Simulation summary

Ti3Mo3Al2 in R32, No. 155 | r²SCAN+rVV10 | magnetization M 0.1 μ_B/atom
RbNaSn2O3 in R32, No. 155 | HSE06 hybrid DFT | magnetization M 0.0 μ_B/atom
YbHg3 in P63/mmc, No. 194 | r2SCAN meta-GGA | magnetization M 0.0 μ_B/atom
tantalum diantimonide in C2/m, No. 12 | DFT (PBE) | magnetization M 0.0 μ_B/atom
CsSb3O4Br2 in Amm2 | r2SCAN meta-GGA | magnetization M 0.0 μ_B/atom
RbSrBiO3 in P63, No. 173 | r2SCAN meta-GGA | magnetization M 0.0 μ_B/atom
magnesium orthosilicate in I4/mmm, No. 139 | HSE06 hybrid DFT | magnetization M 0.0 μ_B/atom
Hf2InS in P-6m2, No. 187 | r2SCAN meta-GGA | magnetization M 0.0 μ_B/atom